With r²SCAN, we obtain for the (001) facet of triclinic intermetallic CrAu8Ag2 (P-1, No. 2) (22.7 Å thick film) (remark: not the ground state) a magnetic moment of 0.38 Bohr magnetons per atom.

Calculations on MnAuAg (I4mm) with r²SCAN yield a magnetic moment of 1.38 Bohr magnetons per atom.